{"formula": "Ga2S3", "sg": "Cmc2_1, no. 36", "case": "sheet, 2-layer-thick film", "xc": "r2SCAN+D3(BJ)", "electron affinity χ [eV]": 4.62}
{"formula": "As2O2Sr2Zn3(100) surface", "sg": "I4/mmm, no. 139", "case": "thickness t = 8.1 Å", "xc": "vdW-DF-C09", "electron affinity χ [eV]": 3.13}
{"formula": "GeN4Si2(010) surface", "sg": "P2_1/m, no. 11", "case": "thickness t = 4.4 Å", "xc": "r²SCAN", "electron affinity χ [eV]": 5.15}
{"formula": "W2Mo3S9Se", "case": "neutral S vacancy (site 8 of 9) in a sheet, 30-atom cell", "xc": "HSE06", "remark": "doubtful", "electron affinity χ [eV]": 4.50}
{"formula": "BeSnSb2", "case": "(110) film, about 11 Å thick (on the ordered crystal's own axes), with As for the outermost Sb", "xc": "r²SCAN", "electron affinity χ [eV]": 4.66}
{"formula": "Cd2SnGeP4", "sg": "I-4", "case": "(100) surface, 5.8 Å film", "xc": "PBEsol", "electron affinity χ [eV]": 3.93}
{"formula": "AlInSe2(11-20) surface", "sg": "R3m, no. 160", "case": "thickness t = 9.3 Å", "xc": "r2SCAN-L", "electron affinity χ [eV]": 4.07}
{"formula": "Cu2O2S2Sr2Zn(100) surface", "sg": "I4/mmm, no. 139", "case": "thickness t = 4.0 Å", "xc": "PBEsol", "electron affinity χ [eV]": 1.92}